Within LAK on r²SCAN geometries, an O atom (bonded to 2 Ga and 1 Zn; 3.57 Å from the defect) at an O vacancy (charge 0; the missing O was bonded to 1 In and 2 Zn; nearest metals In at 1.7 Å, Zn at 1.7 Å, Zn at 2.9 Å, Ga at 3.1 Å and Ga at 3.3 Å) in a-InGaZnO4 (low density, 5.24 g/cc) (remark: such values missed their lab check; a learned potential made the glass) is found to have a NQCC C_Q for ¹⁷O of 5.58 MHz.

Within rev-vdW-DF2 on r²SCAN+rVV10 geometries, one Li atom on free-standing monolayer 1T-SnS2 with two S vacancies, one in each face and as close as they can be (remark: not checked against measurements) is found to have a trans-sheet penetration energy barrier measured from the as-landed position of 1.35 eV.

Within harmonic transition-state theory on rev-vdW-DF2, SiH3OC(CH3)(CHC(CH3)(O))* → SiH2OC(CH3)(CHC(CH3)(O))* + H* on the Si-terminated IrSi(011) surface (b < a < c) (remark: this method missed its lab check on barriers; the saddle has no imaginary mode on a rigid slab; it probably has a faster way to split; the saddle is mainly another motion than the bond's breaking) is found to have a log10 of the backward rate constant in site⁻¹ s⁻¹ at 300 °C and unit coverages of -5.5 and a log10 of the reactive sticking coefficient at 300 °C of 0.0.

Within DFT (PBEsol), anatase-type TiO2 with Ti-site co-doping by 1 In and 1 P per 8 formula units (lowest arrangement found, stress-free, space group Cm) (remark: not checked against measurements) is found to have a lowest zone-center optical phonon frequency of the 24-atom cell without LO-TO splitting of 44 cm-1 and a highest long-wavelength optical phonon frequency (24-atom cell, no longitudinal-transverse splitting) of 889 cm-1.

A surface Ru atom (bonded to 9 Ru, and to 2 C and N of the adsorbate; 0.1 Å below the adsorbate-free surface's top heavy atom) beside intact adsorbed benzotriazole on adsorbate-free Ru (0001) facet (coverage 0.99 per nm²) was studied in r²SCAN ΔSCF on r²SCAN+rVV10 geometries (remark: its lab check passed, but had no case like this), where its Ru 3d5/2 core-level binding energy (CLBE, Fermi-level reference, aligned to one measured peak) equals 279.59 eV, its Ru 3d5/2 core-level shift with respect to the substrate line equals -0.40 eV, its Ru 3d5/2 CLS in the initial-state approximation, relative to the substrate peak equals -0.42 eV and its final-state term of ΔEB(Ru 3d5/2) relative to the substrate peak equals 0.02 eV.

Within RPBE on rescaled PBEsol geometries, a suspended (110)-oriented film, 0.8 nm in thickness, of CoAl in Pm-3m, no. 221 (4 atomic layers, with 8.9 N atoms/nm² adsorbed in an ordered layer on the top face) is found to have a N(EF) per atom of the conductor of 0.797 states/(eV atom).

cobalt cluster (n = 4) on a bare theta-phase TaN(0001) substrate with an tantalum-terminated surface (lowest form found, unreacted with the surface) was studied in DFT (PBEsol) (remark: the same calculation in r2SCAN+rVV10 missed its lab check; its magnetic state differs between methods), where its energy released per atom when isolated adatoms aggregate into the cluster (positive if exothermic) equals 0.00 eV, its E_(N−1) + E1 − EN (adsorbed clusters and isolated adatom) equals 0.00 eV, its energy per metal atom referenced to the bulk phase of the metal equals 0.15 eV, its average binding energy per atom of the supported cluster, free-atom reference (positive = bound) equals 5.67 eV and its dissociation energy into adsorbed 2-atom and 2-atom clusters equals 0.14 eV.

Within r²SCAN + Boltzmann transport with a constant mean free path, KNi2In9 in P6/mmm (r2SCAN structure) (remark: this method missed its lab check; a component's sign depends on the scattering that is assumed; the bands' parts of the mean Hall coefficient nearly cancel, so unequal scattering could change even its sign) is found to have a normal Hall coefficient at 295 K (low field along a, negative for n-type conduction) of 1.33 ×10⁻¹⁰ m³/C, a low-field ordinary RH (295 K, H ∥ c) of -0.732 ×10⁻¹⁰ m³/C and a direction-averaged initial slope dρ_H/dB of the ordinary Hall resistivity at 295 K (negative if electron-like) of 0.642 ×10⁻¹⁰ m³/C.

Within LAK on r²SCAN geometries, an O atom (bonded to 2 In and 2 Zn; 3.39 Å from the defect) at interstitial H (charge -1; as H on metal; nearest metals Zn at 1.8 Å, Zn at 1.9 Å, In at 2.1 Å, Zn at 2.9 Å and Zn at 3.0 Å) in amorphous In-Zn oxide (In:Zn = 1:3) (remark: such values missed their lab check; a learned potential made the glass; usually not the lowest form at this charge) is found to have a NQCC C_Q for ¹⁷O of 2.08 MHz.

Within r²SCAN+rVV10, P21/c monoclinic ZrO2 with 6.25% Y and 6.25% Ga cation-site substitution and 3.12% compensating O-site vacancies (stress-free, one quasi-random Zr28Y2Ga2O62 cell) (remark: not checked against measurements) is found to have a BH of 155 GPa and a polycrystalline shear modulus in the Hill approximation of 83 GPa.

An O atom (bonded to 1 In and 2 Ga; 2.83 Å from the defect) at an O vacancy holding one H (charge +1; as H on metal; the missing O was bonded to 3 In and 1 Ga; nearest metals In at 2.1 Å, Ga at 2.1 Å, In at 2.4 Å, In at 2.6 Å and In at 3.3 Å) in a-InGaO (In:Ga = 2:1) was studied in LAK on r²SCAN geometries (remark: such values missed their lab check; a learned potential made the glass), where its NQCC C_Q for ¹⁷O equals 5.64 MHz.

an interstitially incorporated O2 molecule in amorphous indium-gallium oxide (In:Ga molar ratio of 1:5) (charge 0, as a triplet O2 molecule, with O bonded to no metal, and O bonded to Ga at 2.34 Å) was studied in r2SCAN meta-GGA (remark: a learned potential made the glass), where its distance between the two bonded oxygen atoms equals 1.216 Å, its harmonic wavenumber of the highest localised defect vibration (host immobilised) equals 1479 cm-1 and its average Bader effective charge of the O in question equals -0.10 e.

Within r²SCAN+rVV10//rev-vdW-DF2, Ta(CH3O)4 on Si-terminated TaSi2(10-12) (remark: the same calculation in rev-vdW-DF2 missed its lab check) is found to have a formation energy relative to Ta(s), CH4(g), H2O(g) and H2(g) of -0.20 eV.

Interstitial Fe in alpha-quartz SiO2 in P3221 (charge +1, spin 3/2, about C2 symmetry, nucleus: O with 2 Si at 1.64 to 1.65 Å and 1 Fe at 2.11 Å, 2.11 Å from the atom with the most spin, mean of 2 alike) was studied in r²SCAN on HSE06 geometries (remark: in a test radical the isotropic part was over 25% off the all-electron value), where its Fermi contact hyperfine coupling a_iso of ¹⁷O equals -7.35 MHz and its anisotropic part b of the ¹⁷O hyperfine interaction (A∥ = a_iso + 2b) equals -1.19 MHz.

Within r²SCAN+rVV10, single Co atom on freestanding pristine monolayer MoTe2 in the 1H phase (remark: not checked against measurements; a trap on the path costs more to leave) is found to have a trans-sheet penetration energy barrier measured from the as-landed position of 0.91 eV.

Within r²SCAN+rVV10, polar orthorhombic (Pca21) HfO2 with Mg on 3.12% of the cation sites and compensating vacancies on 1.56% of the O sites (clamped to the polar phase's (111) plane at -1% biaxial strain, in its own lowest orientation, one quasi-random Hf31MgO63 cell) is found to have an average Bader charge of Mg of 1.77 e, an average Bader charge of Hf of 2.73 e and an average Bader charge of O of -1.37 e.